Formula & Case & Theory & Remark & Result \\
\hline
reaction between surface-bound Si₃H₈ and one fluorine adatom that leaves SiH₃SiH₂SiH₂ and HF adsorbed on the Si-terminated (10-11) face of hexagonal MoSi₂ & - & harmonic transition-state theory on rev-vdW-DF2 & this method missed its lab check on barriers; a bond is so stretched that an adsorbate may be little more than its pieces; the surface itself rearranges & 300 °C reverse rate constant per site at unit coverages, log10(k/s⁻¹) 0.9 \\
step H₂O* + F* → HF* + OH* on Ru(0001) with a preadsorbed F coverage of 11.8 nm⁻² & lateral cell area: 1.02 nm² & harmonic transition-state theory on r²SCAN+rVV10//rev-vdW-DF2 & the same calculation in rev-vdW-DF2 missed its lab check on clean surfaces' barriers; an adsorbed state may be short-lived & 300 °C reverse rate constant per site at unit coverages, log10(k/s⁻¹) 6.9 \\
reaction Ir(MeCp)(cod)* → Ir(cyclo[CCH2CH2CHCHCH2CH2CH])(MeCp)* + H* on Ir(111) & cod: 1,5-cyclooctadiene & harmonic transition-state theory on r²SCAN+rVV10//rev-vdW-DF2 & the same calculation in rev-vdW-DF2 missed its lab check on barriers; an adsorbate's ring lies on the surface, and has nearly left its metal; no saddle was found on the path & 300 °C reverse rate constant per site at unit coverages, log10(k/s⁻¹) -13.3 \\
reaction Rh(CH2CHCHCH2)(Cp)* + O* → Rh(cyclo[CCHCHCHCH])(CH2CHCHCH2)* + OH* on Rh(211) & - & harmonic transition-state theory on RPBE//rev-vdW-DF2 & an adsorbate's ring lies on the surface, and has nearly left its metal; DFT didn't follow the whole path & 300 °C reverse rate constant per site at unit coverages, log10(k/s⁻¹) -11.1 \\
reaction cyclo[C(CH3)(NCH3)N(CH3)SiH2]* → SiH2N(C(CH3)(NCH3))(CH3)* on Ni/Si-terminated NiSi(010) (axes b < a < c) & - & harmonic transition-state theory on RPBE//rev-vdW-DF2 & the barrier may be far too high, as the path may not begin at the reactant's lowest pose; the path may not begin at the reactant's pose & decadic logarithm of the backward rate coefficient in s⁻¹ at 300 °C 4.1 \\
elementary step SiHCl₃* → SiHCl₂* + Cl* on the Co/Si-terminated CoSi(100) surface precovered by 3.2 Me-amd nm⁻² & 1.56 nm² cell, Me-amd: N,N'-dimethylacetamidinate & harmonic transition-state theory on r²SCAN+rVV10//rev-vdW-DF2 & the same calculation in rev-vdW-DF2 missed its lab check on clean surfaces' barriers; the layer rearranges into a lower form than its reference; the layer has a lower arrangement that the search missed; the barrier may be too low, as DFT didn't follow the whole path; the slab's lower magnetic state isn't used & 300 °C reverse rate constant per site at unit coverages, log10(k/s⁻¹) 1.4 \\
the reaction SiH4* → SiH3* + H* on Mo(321) precovered with 7.2 Cl per nm² & 1.11 nm² cell & harmonic transition-state theory on rev-vdW-DF2 & this method missed its lab check on clean surfaces' barriers & 300 °C reverse rate constant per site at unit coverages, log10(k/s⁻¹) -0.1; log10 of the reactive uptake coefficient at 300 °C, excluding site blocking by the layer 0.0 \\
the reaction SiH2Cl2* → SiH2Cl* + Cl* on Si-terminated CoSi2(111) precovered with 1.3 iPr-amd per nm² & 1.49 nm² cell, iPr-amd: N,N'-diisopropylacetamidinate & harmonic transition-state theory on RPBE//rev-vdW-DF2 & - & 300 °C reverse rate constant per site at unit coverages, log10(k/s⁻¹) -2.2; log10 of the reactive uptake coefficient at 300 °C, excluding site blocking by the layer -23.2 \\